Simulation summary

orthorhombic CaSc5Zn6 (#71) by r²SCAN -> formation energy -0.36 eV per atom
Eu3TaO6 (R-3) by r²SCAN -> formation energy -3.33 eV per atom
orthorhombic Na2S2O6·2H2O (#62) by r²SCAN -> formation energy -1.47 eV per atom [lab value: formation enthalpy = -1.47 eV/atom (298 K)]
monoclinic Y4GePTe2 (#10) by r2SCAN+rVV10 -> formation energy -1.64 eV per atom
monoclinic AgCrTiS4 (#10) by r²SCAN -> formation energy -1.05 eV per atom
Rb2TlTaS4 (I-4) by r2SCAN+rVV10 -> formation energy -1.18 eV per atom
rhombohedral Ba3TiMoO8 (#160) by r²SCAN -> formation energy -3.03 eV per atom
orthorhombic MnRh4Al3 (#47) by r²SCAN -> formation energy -1.02 eV per atom
hexagonal FrLi(NH2)2 (#180) by r²SCAN -> formation energy -0.49 eV per atom
monoclinic K2PbUBr8 (#10) by r2SCAN+U -> formation energy -1.58 eV per atom
monoclinic Na3AgF6 (#14) by r²SCAN -> formation energy -2.29 eV per atom
cubic AgRh4Te8 (#216) by r2SCAN+rVV10 -> formation energy -0.37 eV per atom
monoclinic NiMn4O8 (#12) by r2SCAN+U -> formation energy -1.78 eV per atom
tetragonal Au2ZnIn (#99) by r²SCAN -> formation energy -0.18 eV per atom
orthorhombic BaCa7Mg5 (#44) by r²SCAN -> formation energy -0.03 eV per atom
hexagonal InBi2 (#191) by r2SCAN+rVV10 -> formation energy 0.07 eV per atom
trigonal Sr6N3HCl2 (#164) by r²SCAN -> formation energy -1.37 eV per atom
monoclinic SbKrF7 (#14) by r2SCAN+rVV10 -> formation energy -1.71 eV per atom
trigonal NaAgCeCl6 (#163) by r2SCAN+rVV10 -> formation energy -1.90 eV per atom
orthorhombic Y3VO6 (#36) by r2SCAN+U -> formation energy -3.54 eV per atom
C7H12AgN5S3 (P-1) by r2SCAN+rVV10 -> formation energy -0.10 eV per atom
orthorhombic Pd14CuAg (#38) by r²SCAN -> formation energy 0.00 eV per atom
tetragonal SrMg3Ir (#129) by r²SCAN -> formation energy -0.25 eV per atom
triclinic (N2H5)2(C2N8) (#2) by r2SCAN+rVV10 -> formation energy 0.01 eV per atom
orthorhombic LaNpF6 (#38) by r2SCAN+U -> formation energy -4.32 eV per atom
trigonal TlBiCdBr6 (#163) by r2SCAN+rVV10 -> formation energy -0.91 eV per atom
tetragonal La2ScRh4Ga3 (#115) by r²SCAN -> formation energy -0.90 eV per atom
Ba2Ti6O13 (C2/m) by r2SCAN+U -> formation energy -3.35 eV per atom
Y4W2Zn3C3 (C2/c) by r²SCAN -> formation energy -0.38 eV per atom
monoclinic Zr2Pd2Zn3 (#12) by r²SCAN -> formation energy -0.54 eV per atom
monoclinic Sr2AcUS6 (#14) by r2SCAN+rVV10 -> formation energy -2.15 eV per atom
orthorhombic Ca2CuHfSe5 (#36) by r²SCAN -> formation energy -1.51 eV per atom